First-principles data

r²SCAN predicts that Ru on B's site in BN [F-43m] has a distance from the Ru atom to its nearest neighbour, N (charge +2) of 1.80 Å, a displacement of the Ru atom from the lattice site (charge +2) of 0.03 Å, a distance from the Ru atom to its nearest neighbour, N (charge 0) of 1.86 Å, a displacement of the Ru atom from the lattice site (charge 0) of 0.11 Å, a distance from the Ru atom to its nearest neighbour, N (charge -1) of 1.88 Å and a displacement of the Ru atom from the lattice site (charge -1) of 0.06 Å. r²SCAN predicts that a Ru atom occupying a Ta lattice site (RuTa) in anosovite-type tritantalum pentanitride (8f site, 6-fold N coordination, ⟨d⟩ = 2.09 Å) has a distance from the Ru atom to its nearest neighbour, N (charge +3) of 1.94 Å, a displacement of the Ru atom from the lattice site (charge +3) of 0.13 Å, a distance from the Ru atom to its nearest neighbour, N (charge -1) of 2.00 Å, a displacement of the Ru atom from the lattice site (charge -1) of 0.07 Å, a distance from the Ru atom to its nearest neighbour, N (charge -2) of 2.02 Å and a displacement of the Ru atom from the lattice site (charge -2) of 0.13 Å. HSE06 gives a Ru atom occupying an Al lattice site (RuAl) in monoclinic Al3YN4 [Cm, monoclinic] (ordered compound, not a random alloy, Wyckoff site 2a, 4 × N at d_avg = 1.95 Å) a distance from the Ru atom to its nearest neighbour, N (charge +3) of 1.84 Å, a displacement of the Ru atom from the lattice site (charge +3) of 0.16 Å, a distance from the Ru atom to its nearest neighbour, N (charge +2) of 1.89 Å, a displacement of the Ru atom from the lattice site (charge +2) of 0.20 Å, a distance from the Ru atom to its nearest neighbour, N (charge +1) of 1.93 Å and a displacement of the Ru atom from the lattice site (charge +1) of 0.17 Å. HSE06 predicts that interstitial Ru (Ru_{i}) in sinoite (disilicon dinitride oxide) has a distance from the Ru atom to its nearest neighbour, N (charge +2) of 2.15 Å, a distance from the Ru atom to its nearest neighbour, N (charge +1) of 2.17 Å, a distance from the Ru atom to its nearest neighbour, O (charge 0) of 2.11 Å, a distance from the Ru atom to its nearest neighbour, N (charge -1) of 2.15 Å, a distance from the Ru atom to its nearest neighbour, N (charge -2) of 2.13 Å and a distance from the Ru atom to its nearest neighbour, N (charge -3) of 2.14 Å. DD-RSH-CAM gives Ru on Al's site in wurtzite AlN [P63mc] a distance from the Ru atom to its nearest neighbour, N (charge 0) of 2.01 Å, a displacement of the Ru atom from the lattice site (charge 0) of 0.18 Å, a distance from the Ru atom to its nearest neighbour, N (charge -1) of 2.13 Å, a displacement of the Ru atom from the lattice site (charge -1) of 0.05 Å, a distance from the Ru atom to its nearest neighbour, N (charge -2) of 2.20 Å and a displacement of the Ru atom from the lattice site (charge -2) of 0.20 Å. DD-RSH-CAM predicts that interstitial Ru in wurtzite InN [P63mc] has a distance from the Ru atom to its nearest neighbour, N (charge +4) of 1.85 Å, a distance from the Ru atom to its nearest neighbour, N (charge +3) of 1.85 Å and a distance from the Ru atom to its nearest neighbour, N (charge +2) of 2.29 Å. r²SCAN gives a Ru atom occupying an Al lattice site (RuAl) in monoclinic Al7GaN8 [Cm, monoclinic] (alloy with ordered site occupancy, 4b crystallographic site with 4 adjacent nitrogen atoms, 1.89 Å away on average) a distance from the Ru atom to its nearest neighbour, N (charge 0) of 2.04 Å, a displacement of the Ru atom from the lattice site (charge 0) of 0.22 Å, a distance from the Ru atom to its nearest neighbour, N (charge -2) of 2.16 Å and a displacement of the Ru atom from the lattice site (charge -2) of 0.30 Å. r²SCAN gives a Ru atom occupying an In lattice site (RuIn) in monoclinic Al7InN8 [Cm, monoclinic] (ordered alloy) a distance from the Ru atom to its nearest neighbour, N (charge +3) of 1.87 Å, a displacement of the Ru atom from the lattice site (charge +3) of 0.05 Å, a distance from the Ru atom to its nearest neighbour, N (charge +2) of 1.89 Å, a displacement of the Ru atom from the lattice site (charge +2) of 0.09 Å, a distance from the Ru atom to its nearest neighbour, N (charge +1) of 1.95 Å and a displacement of the Ru atom from the lattice site (charge +1) of 0.11 Å.